Calculated properties

[MACE-MPA-0 (machine-learned potential)] ScMn₂AlC (P4/mmm) (remark: doubtful: the cell and its end members may not have kept one structure): energy of mixing from Mn3AlC and Sc3AlC in the Pm-3m structure = 121.0 meV/atom